First-principles data

Crystal	Space group	Theory	Mean atomic volume [Å3/atom]
tetragonal SrLa2Ga2	P4/mbm, no. 127	r2SCAN	31.1
tetragonal Hf5Zr2Co2Pd	P4/mbm, no. 127	r2SCAN	19.2
FeRh4Zn2In	P4/mmm	r2SCAN	14.1
RbInI2	R-3m	r2SCAN+rVV10	45.0
Hg2HfCl5	P-1	r2SCAN+rVV10	27.9
orthorhombic Ca3Cu4Ge4	Immm, no. 71	r2SCAN	19.0
CuMnCr2O6	R3	r2SCAN+U	9.7
rhombohedral ordered Rb0.5Na0.5I	R-3m, no. 166	r2SCAN+rVV10	40.1
monoclinic CsCdZnCl5	C2/c, no. 15	r2SCAN+rVV10	28.9
monoclinic K2PmDyS4	P2/m, no. 10	r2SCAN+rVV10	26.2
orthorhombic Hf4Ni3Ir	Pmm2, no. 25	r2SCAN	16.6
C16H14BN6Tl	P21	r2SCAN+rVV10	10.3